Computed values

(100)-oriented orthorhombic Be1 Cd1 Se2 surface (Pmn21), 7.8 Å film | WC (remark: doubtful: it includes the strain energy of another functional's geometry) | surface energy γ: 0.47 J m-2
Mg2Cd3Se3Te2 (R3m), (11-20) surface, 6.6 Å film | r2SCAN meta-GGA | surface energy γ: 0.37 J m-2
CdZnS2 (Cm), (010) surface, 9.8 Å film | BEEF-vdW (remark: doubtful: it includes the strain energy of another functional's geometry) | surface energy γ: 0.43 J m-2
(010)-oriented monoclinic As4 Ga2 In3 Sb1 surface (Cm), 8.5 Å film | PET-OMat-S (machine-learned potential) | surface energy γ: 0.44 J m-2
RaSnF6 (R-3), (11-20) surface, 11.3 Å film | HISS+SOC (remark: doubtful: it includes the strain energy of another functional's geometry) | surface energy γ: 0.22 J m-2
(110)-oriented tetragonal germanium ditelluride surface (I-42d), 12.3 Å film | DFT-LDA | surface energy γ: 0.40 J m-2
(10-10)-oriented hexagonal Ge2 Pd6 Sb1 surface (P-62m), 6.2 Å film | optB88-vdW (remark: doubtful: it includes the strain energy of another functional's geometry) | surface energy γ: 1.43 J m-2
(100)-oriented tetragonal Bi2 O1 Sc4 surface (I4/mmm), 10.7 Å film | HSE06 hybrid DFT (remark: doubtful: it includes the strain energy of another functional's geometry) | surface energy γ: 0.92 J m-2
(100)-oriented tetragonal As1 Cu2 Ni1 S4 surface (I-42m), 7.8 Å film | HISS (remark: doubtful: it includes the strain energy of another functional's geometry) | surface energy γ: 0.35 J m-2
(110)-oriented tetragonal Cr1 Mo3 surface (P4/mmm), 4.3 Å film | HSE06 hybrid DFT (remark: doubtful: it includes the strain energy of another functional's geometry) | surface energy γ: 3.14 J m-2
(010)-oriented monoclinic F1 La1 O3 Se1 surface (P21/m), 3.7 Å film | HSE06 hybrid DFT | surface energy γ: 0.46 J m-2
(010)-oriented orthorhombic Co2 Cu1 Pt2 surface (Imm2), 7.2 Å film | r2SCAN meta-GGA | surface energy γ: 1.92 J m-2
Zr2NbCN2 (P-3m1), (11-20) surface, 9.6 Å film | HSE06 hybrid DFT (remark: doubtful: it includes the strain energy of another functional's geometry) | surface energy γ: 2.71 J m-2
(100)-oriented orthorhombic Al2 B1 P3 surface (Imm2), 9.0 Å film | DFT-LDA (remark: doubtful: it includes the strain energy of another functional's geometry) | surface energy γ: 1.03 J m-2
(110)-oriented cubic Ir1 Mo1 Ta1 Ti1 surface (F-43m), 8.9 Å film | BEEF-vdW (remark: doubtful: it includes the strain energy of another functional's geometry) | surface energy γ: 2.76 J m-2
(110)-oriented tetragonal Ga5 Sn1 Ti4 surface (P4/m), 4.5 Å film | HSE06 hybrid DFT (remark: doubtful: it includes the strain energy of another functional's geometry) | surface energy γ: 2.01 J m-2
(11-20)-oriented hexagonal Ge1 La1 Rh1 surface (P63/mmc), 6.4 Å film | DFT (PBEsol) | surface energy γ: 1.43 J m-2
(001)-oriented orthorhombic Mo1 Si1 Ti1 surface (Pnma), 16.1 Å film | r2SCAN meta-GGA | surface energy γ: 2.55 J m-2
(10-10)-oriented hexagonal Au6 Ba1 Sr2 surface (P6/mmm), 14.2 Å film | r2SCAN meta-GGA | surface energy γ: 0.79 J m-2
Rh3CuZn2 (Cmmm), (010) surface, 18.9 Å film | r2SCAN meta-GGA | surface energy γ: 1.86 J m-2
(11-20)-oriented hexagonal C2 Sb1 Si1 Ti4 surface (P-6m2), 4.7 Å film | vdW-DF (remark: doubtful: it includes the strain energy of another functional's geometry) | surface energy γ: 1.84 J m-2
IrNiSi4 (R-3m), (11-20) surface, 3.9 Å film | DFT (PBEsol) | surface energy γ: 1.54 J m-2
(100)-oriented monoclinic Ga2 In2 Mg7 surface (C2/m), 6.8 Å film | DFT (PBEsol) | surface energy γ: 0.76 J m-2
(100)-oriented tetragonal Ge2 N1 Sc2 Y2 surface (I4/mmm), 4.3 Å film | PET-OMAD-S (machine-learned potential) | surface energy γ: 1.28 J m-2